{"formula": "free-standing ZrO2 slab (parent phase: polar orthorhombic Pca21, orientation: (111), cation layers: 6)", "case": "polar axis c, with 1 × (OH⁻ added on the positive face and H⁺ added on the negative face), doped with 1 Ti for Zr per 46 Å² cell, dopants in the outermost cation layer at the polarization's negative face", "xc": "r²SCAN+rVV10", "remark": "not checked against measurements", "average ECN of Ti": 5.1, "mean Ti–ligand bond length [Å]": 1.970, "mean Ti Bader charge [e]": 2.31, "average bond vector change in regions remote from the dopants [Å]": 0.00}